DFT results

## Bi₂Ca₂Sr (P3̄m1), at 300 kelvin
r²SCAN+rVV10 results
wavenumber below which modes carry 50% of the heat in a polycrystal with 100 nm grains: 40 cm^-1
wavenumber below which modes carry 90% of the heat in a polycrystal with 100 nm grains: 74 cm^-1

## Cd₃PCl₃ (P3̄m1), at 300 kelvin
r²SCAN+rVV10 results
wavenumber below which modes carry 50% of the heat in a polycrystal with 100 nm grains: 34 cm^-1
wavenumber below which modes carry 90% of the heat in a polycrystal with 100 nm grains: 150 cm^-1

## PbZrO3 (R-3), at 600 K
r²SCAN+rVV10 results
wavenumber below which modes carry 50% of the heat in a polycrystal with 100 nm grains: 47 cm^-1
wavenumber below which modes carry 90% of the heat in a polycrystal with 100 nm grains: 258 cm^-1

## RhAuF₆ (R3̄), at 300 kelvin
r2SCAN results
wavenumber below which modes carry 50% of the heat in a polycrystal with 100 nm grains: 57 cm^-1
wavenumber below which modes carry 90% of the heat in a polycrystal with 100 nm grains: 134 cm^-1

## kotoite-type nickel orthoborate, at 300 kelvin
r²SCAN+U results
wavenumber below which modes carry 50% of the heat in a polycrystal with 100 nm grains: 107 cm^-1
wavenumber below which modes carry 90% of the heat in a polycrystal with 100 nm grains: 240 cm^-1

## Zn₂MnP₂O₈ (P2₁/c), at 600 kelvin
r²SCAN+U results
wavenumber below which modes carry 50% of the heat in a polycrystal with 100 nm grains: 53 cm^-1
wavenumber below which modes carry 90% of the heat in a polycrystal with 100 nm grains: 236 cm^-1

## Sn₂ZnMgAs₄ (I4̄), at 300 kelvin
r²SCAN+rVV10 results
wavenumber below which modes carry 50% of the heat in a polycrystal with 100 nm grains: 52 cm^-1
wavenumber below which modes carry 90% of the heat in a polycrystal with 100 nm grains: 122 cm^-1

## Be₂Zn₂K₂Si₃O₁₁ (Imma), at 300 kelvin
r2SCAN results
wavenumber below which modes carry 50% of the heat in a polycrystal with 100 nm grains: 70 cm^-1
wavenumber below which modes carry 90% of the heat in a polycrystal with 100 nm grains: 353 cm^-1

## sibirskite (CaBO₃H), at 600 kelvin
r2SCAN results
wavenumber below which modes carry 50% of the heat in a polycrystal with 100 nm grains: 84 cm^-1
wavenumber below which modes carry 90% of the heat in a polycrystal with 100 nm grains: 230 cm^-1

## RhFeMgO₄ (P4₁22), at 600 kelvin
r²SCAN+U results
wavenumber below which modes carry 50% of the heat in a polycrystal with 100 nm grains: 97 cm^-1
wavenumber below which modes carry 90% of the heat in a polycrystal with 100 nm grains: 202 cm^-1

## PbGeP₂O₈ (C2/c), at 300 kelvin
r2SCAN results
wavenumber below which modes carry 50% of the heat in a polycrystal with 100 nm grains: 142 cm^-1
wavenumber below which modes carry 90% of the heat in a polycrystal with 100 nm grains: 428 cm^-1

## TaCu₃Te₃Se (R3m), at 600 kelvin
r²SCAN+rVV10 results
wavenumber below which modes carry 50% of the heat in a polycrystal with 100 nm grains: 38 cm^-1
wavenumber below which modes carry 90% of the heat in a polycrystal with 100 nm grains: 67 cm^-1